Simulation summary

compound; space group; system; functional; remark; result; experiment
hexagonal YCo(CN)6; P63/mmc; (11-22) surface, non-spin-polarized; r2SCAN; may be polar; surface energy γ 0.74 J m-2; -
monoclinic WP4; C2/c; -; r2SCAN; -; cell volume per atom 16.3 Å3/atom; -
rhombohedral CdAl4As4S; R3m; neutral vacancy on the S sublattice; r²SCAN+rVV10; -; change in total supercell magnetisation on introducing a vacancy 0.00 μ_B; -
orthorhombic La2CoO4; -; (131) surface; r2SCAN; -; surface energy γ 1.04 J m-2; -
tetragonal SrCrF4; I4/mcm; -; HSE06; -; "calculated lowest direct bandgap 4.92 eV; density 4.02 g/cc; decomposition energy (negative if stable) -25 meV per atom"; SrCrF4 (I-4c2): density 4.11 g/cm³ (direct density measurement)
CuAu-ordered Ga2AsP; -; (112) surface; r²SCAN+rVV10; -; valence band maximum below the vacuum level 5.33 eV; -
Ti6MnRu5; Immm; -; r2SCAN; -; heat of formation -0.73 eV per atom; -
orthorhombic BaCdO2; Pnma; -; r²SCANh; -; magnetic moment per atom 0.00 μ_B/atom; -
orthorhombic MgMo2O4; Pnma; -; r²SCAN+U; -; heat of formation -2.15 eV per atom; -
Ta2Mo3; I4/mmm; (110) surface; r²SCAN+rVV10; -; surface energy γ 3.29 J m-2; -
orthorhombic SrAgIn4; Cmcm; -; r²SCAN+rVV10; -; magnetic moment per atom 0.00 μ_B/atom; -
Sc3Mg4Al; P4mm; -; r2SCAN; -; surface energy of the most stable facet and termination 1.02 J m-2; -
rhombohedral DyMg2Cr3S8; R-3m; -; r²SCAN+rVV10; -; cell volume per atom 20.0 Å3/atom; -
orthorhombic Ti3GaC; Cmcm; arsenic dissolved at low concentration; r2SCAN; -; "solution energy of As -2.85 eV; heat of solution of arsenic at its solubility limit 0.05 eV; lattice volume change per dissolved arsenic atom -1.9 Å^3"; -
orthorhombic Cu2SiSeS2; Imm2; (100) surface; r2SCAN; on (100), C next to Si, H to S and Si; "CH4 dissociation barrier relative to the adsorbed molecule at the r2SCAN level 1.60 eV; CH4 dissociation barrier starting from the gas-phase molecule at the r2SCAN level 1.528 eV; r²SCAN transition state energy for dissociative chemisorption of CH4 1.53 eV"; -
tetragonal Zn2SiS4; I-42m; -; G0W0 from r²SCAN, before the exciton; -; one-shot GW bandgap before subtracting the exciton binding energy 4.61 eV; -
triclinic Bi(N3)3; P-1; -; r²SCAN+D4; -; cell volume per atom 13.7 Å3/atom; -
orthorhombic ZrNb2N4; Cmcm; -; r2SCAN; -; magnetic moment per atom 0.00 μ_B/atom; -
orthorhombic Co(H2PO2)Cl·H2O; Pbca; -; r2SCAN; -; "largest atomic magnetic moment 2.57 μ_B; μ_0M_s 0.00 T; energy by which FM order is favored over the best competing order -6 meV per magnetic atom"; -
Bi14Mo5O36; C2; -; r2SCAN; -; "shear modulus 33 GPa; tensile modulus 87 GPa"; -
TiAuAl2; P4/mmm; -; r²SCAN+rVV10; -; heat of formation -0.53 eV per atom; -
orthorhombic Ag3PS4; Pmn21; -; a search for surface states (r²SCAN); may differ on a face or cut of like energy; "calculated in-gap extent of unoccupied surface states below the bulk CBM 0.00 eV; calculated band gap narrowing due to occupied surface states 0.01 eV; calculated energy range of the band gap covered by surface states 0.01 eV"; -
monoclinic MgAu2F8; P21/c; -; r²SCAN+rVV10; -; "shear modulus 19 GPa; tensile modulus 48 GPa"; -
triclinic Ca8In3; P-1; -; r2SCAN; -; bulk modulus B 27 GPa; -